Within HSE06 ΔSCF on r2SCAN+rVV10 geometries, a C atom (in C2H6Ga; bonded to 3 H and Ga; one of 2 alike) of the adsorbed product of the step Si-H* + GaMe3 → Si-GaMe2* + CH4 on Si(100)-(2×1) with the dangling bond of every dimer atom saturated by one H (coverage 0.85 per nm²) (remark: its lab check passed, but had no case like this; the product may have lower forms) is found to have an EB(C 1s) (adsorbate-free surface E_vac = 0, calibrated to one experimental line) of 288.59 eV.

(0001)-oriented α-quartz SiO₂ with 2 Cl in place of each of 7.0 O atoms per nm² of its originally bare, siloxane-bridged surface (1.44 nm² cell) was studied in RPBE//r2SCAN+rVV10 (remark: a rebuilt layer, which a real surface needn't reach), where its shift of the vacuum level from the unmodified surface, relative to the potential deep in the slab equals 0.24 eV.

O₂* → 2 O* on Cp-precovered Ru(0001) (1.3 Cp/nm²) (1.59 nm² cell) was studied in r2SCAN+rVV10//rev-vdW-DF2 (remark: the same calculation in rev-vdW-DF2 missed its lab check on clean surfaces' barriers; any barrier to entering the layer is left out), where its apparent activation barrier, referenced to the gas-phase reactant equals -2.30 eV.

the reaction Co(tmeda)* → Co(CH3N(CH2)CH2CH2N(CH3)CH3)* + H* on Si-terminated CoSi2(111) (tmeda: tetramethylethylenediamine) was studied in RPBE//rev-vdW-DF2, where its ETS − EIS, with the adsorbed reactant as initial state equals 1.09 eV.

Within LAK on r2SCAN geometries, Ge (Fd-3m) with Sn on 3.12% of the Ge sites (1.4×10²¹ cm⁻³) (periodic array of neutral dopants, at the undoped r2SCAN lattice, no spin-orbit coupling, conduction band edge taken at L) (remark: not checked against measurements) is found to have a host-band free-carrier density normalised to the dopant density of 0.00.

CH₂OH(a) → CH₂(a) + OH(a) on the tungsten (110) surface was studied in RPBE//rev-vdW-DF2 (remark: not checked against measurements), where its ΔEr (each adsorbed species calculated separately) equals -1.50 eV.

Within DFT-r2SCAN, an O atom (bonded to 1 Ga and 3 Zn; 3.88 Å from the defect) at interstitial H (charge +1; as a hydroxyl; nearest metals Zn at 2.3 Å, Ga at 2.5 Å, Zn at 2.5 Å, In at 2.6 Å and Zn at 2.9 Å) in amorphous InGaZnO_x (In/Ga/Zn molar ratio 1/1/4) (remark: not checked against measurements; a learned potential made the glass; includes a lasting rearrangement of the glass; without the cell's charged background, about 0.2 eV higher per unit of positive charge; with the core hole its sign may differ) is found to have an initial-state chemical shift of the O 1s binding energy from its mean in the defect-free film of -0.18 eV and an O 1s binding energy shift in the initial-state approximation, relative to the same atom without the defect of 0.25 eV.

Fe on Hf's site in monoclinic HfO2 (P21/c) (charge +1, spin 5/2, about C1 symmetry, nucleus: O with 1 Fe at 1.87 Å and 2 Hf at 2.09 to 2.10 Å, 1.87 Å from the atom with the most spin) was studied in DFT-HSE06, where its local p-channel spin population (PAW-sphere projection) equals -0.027 electrons.

Within optB88-vdW//rev-vdW-DF2, the surface reaction BH₂N(C(CH₃)(NCH(CH₃)₂))(CH(CH₃)₂)(ads) → iPr-amd(ads) + BH₂(ads) on Cu(111) (iPr-amd: N,N'-diisopropylacetamidinate) (remark: the same calculation in rev-vdW-DF2 missed its lab check) is found to have an ETS − EIS, with the adsorbed reactant as initial state of 1.18 eV and an apparent activation barrier, referenced to the gas-phase reactant of 0.04 eV.

Within B2GP-PLYP-D3(BJ)//ωB97X-D3(BJ), the gas-phase DEA channel C₂HCl₃ + e⁻ → CCl₂⁻ + CHCl (parent molecule: trichloroethylene) (remark: not checked against measurements; a ground state's spin is unsure) is found to have a thermochemical threshold at 0 K of 4.28 eV.

La₂TeI₂ (R3̄m) (r2SCAN structure) was studied in DFT-r2SCAN (remark: without dispersion, so weakly bound layers or chains may lie too far apart), where its (ρ₀λ)_a, constant mean free path equals 24.2 ×10⁻¹⁶ Ω m², its c-axis ρ₀λ figure of merit in the constant-mean-free-path approximation equals 7830 ×10⁻¹⁶ Ω m² and its ρλ (constant λ, from direction-averaged σ) equals 36.3 ×10⁻¹⁶ Ω m².

Within LAK ΔSCF on r2SCAN geometries, the metal atom (of those within 4 Å) whose 1s level changes most at interstitial H (charge +1) in amorphous indium-zinc oxide (1:1 In:Zn) (remark: not checked against measurements; a learned potential made the glass; without the cell's charged background, about 0.2 eV higher per unit of positive charge; some sites aren't minima in HSE06; some sites include a lasting rearrangement of the glass) is found to have a mean shift in Zn 2p core-electron binding energy (ΔCEBE) across 7 sites where the atom is zinc, measured from that element's average in the defect-free film of 0.17 eV, a minimum Zn 2p core-level binding-energy shift over 7 Zn sites (relative to the Zn mean in the defect-free film) of -0.20 eV and a Zn 2p chemical shift with respect to the average Zn 2p binding energy in the defect-free film, highest of 7 sites where that atom is zinc of 0.55 eV.

Within PBE0-D3(BJ)//ωB97X-D3(BJ), gaseous Pt(OH)⁺ (triplet, cation of: hydroxoplatinum) (remark: the singlet is spin-contaminated, so the true gap is probably about twice this) is found to have a ΔE(triplet → singlet) excluding zero-point energy of 0.14 eV.

Within rev-vdW-DF2, the conversion of Al(CH₃CH(CH₂)CH₃)F(ad) to AlF(ad) + CH₃CH(CH₂)CH₃(ad) on the mixed Al/Rh termination of RhAl(110) is found to have an Al-C separation at the saddle point for the dissociating bond of 2.60 Å, a rigid-slab imaginary frequency at the first-order saddle point, given as a positive number of 128 cm⁻¹, a q_Bader(ads) at the TS of 0.33 e and a zero-point energy contribution to the forward activation barrier of -0.07 eV.

Within rev-vdW-DF2, an ordered monolayer of the carboxylic acid C3H6O2 (R-COOH → RCOO* + ½ H2, R = ethyl) on pristine Mo(110) (4.09 molecules per nm², 2 per cell) (remark: not checked against measurements; a carboxylate has bent over, and binds through its carbon too) is found to have an average reaction energy per adsorbate (uncoated surface and gas as reference, negative = favourable) of -2.39 eV and an areal reaction energy ΔE/A (uncoated surface and gas as reference, ΔE < 0 favorable) of -9.8 eV/nm².

Within DFT (LDA), a perovskite SrTiO₃ supercell of 4 formula units with 1 Ti replaced by Al and another 1 by Ta (lowest arrangement found, stress-free, space group P4/m, pseudocubic axes a ≤ b ≤ c, single domain at 0 K and fixed strain) (remark: the same calculation in r2SCAN+rVV10 missed its lab check; omits the quantum motion that keeps real SrTiO3 non-polar) is found to have a c-axis relative permittivity between −1 and +1 MV/cm of 80.6, a Pc(Ec = 1 MV/cm) − Pc(0) for a field along c of 7.05 μC cm⁻² and a volumetric capacitive energy density at 1 MV cm⁻¹ along c of 3.18 J/cm³.